Formula; Case; Theory; Remark; Result
AcOBr(001) [P4/nmm] on a FeGa3(001) [P4_2/mnm] substrate; -; r2SCAN+rVV10; -; "work of separation 0.30 J/m^2; shortest distance across the interface 3.37 Å; interface dipole potential -0.17 eV"
HfGa2 on AlN(0001); -; r2SCAN with HSE06 band edges; this method failed its lab check; "n-type Schottky barrier height 2.62 eV; p-type Schottky barrier height 2.99 eV"
W3Pd on amorphous Al2O3; -; r2SCAN; a learned potential made the glass; "vacuum work function of the electrode cleaved from the insulator 4.319 eV; W_sep (unrelaxed) 1.795 J/m^2"
ScB2 on BAs(001); -; r2SCAN; -; interfacial energy 2.20 J/m^2
CuAlO2(11-20) [P6_3/mmc] on a NaNO3(10-11) [R-3c] substrate; -; r2SCAN+rVV10; -; "work of separation 0.66 J/m^2; shortest distance across the interface 2.08 Å; interface dipole potential 1.28 eV"
RuO2/6H-SiC(0001) interface; -; r2SCAN with HSE06 band edges; this method failed its lab check; "n-type Schottky barrier height 1.95 eV; p-type Schottky barrier height 0.96 eV"
CaCr on top of a-ZrO2; -; r2SCAN with HSE06 band edges; "a learned potential made the glass; doubtful"; p-type Schottky barrier height 4.326 eV
Pt(111)/Li-terminated LiAlO2(101); -; r2SCAN+rVV10; this method failed a lab check: a work of adhesion's change between two substrates; "work of separation 0.93 J/m^2; interfacial work of adhesion (bounded above by 2γ of the metal) 0.93 J/m^2; contact angle θ 124 °"
GaN channel with an a-Si0.8La0.2O1.16N0.5 dielectric; -; dielectric-dependent PBE0; a learned potential made the glass; theoretical Eg of the dielectric 6.076 eV
Sb/diamond(001) interface; -; r2SCAN; -; interfacial energy 3.92 J/m^2
BaSb2O6(10-12) [P-31m] on a SrMnO3(100) [Pm-3m] substrate; -; r2SCAN+rVV10 with HSE06 band edges; -; "valence band offset Ev(BaSb2O6) − Ev(SrMnO3) -1.44 eV; conduction band offset Ec(BaSb2O6) − Ec(SrMnO3) 1.47 eV"
Ba2Nb5O9(001) [P4/mmm] on a ScAlN2(110) [Pmc2_1] [wurtzite (10-10)] substrate; -; r2SCAN+rVV10 with HSE06 band edges; this method failed a lab check: a barrier's change between two metals on one substrate; "n-type Schottky barrier height 1.28 eV; p-type Schottky barrier height 2.93 eV"
I-42d CuGaS2(101) on I-42d CuAlS2(101), fit 2; -; r2SCAN+rVV10; -; "work of separation 1.58 J/m^2; minimum film–substrate interatomic distance 2.26 Å; interface dipole energy -0.30 eV"
B_Si at the abrupt SiO2/Si(111) interface; 1.95×10¹⁴ per cm²; r2SCAN; "an idealized interface; this method failed its lab check"; E_seg (from bulk Si) -0.43 eV
ScAlN2(100) [Pmc2_1] [wurtzite (11-20)] on a HgCdTe2(100) [P-4m2] [zincblende (110)] substrate; -; r2SCAN+rVV10; -; "work of separation 0.75 J/m^2; shortest distance across the interface 2.17 Å; interface dipole potential -1.81 eV"
Sn(100) [I4_1/amd] on a DyNiSb(110) [F-43m] substrate; -; r2SCAN+rVV10; -; "shortest distance across the interface 2.59 Å; interface dipole potential 0.31 eV"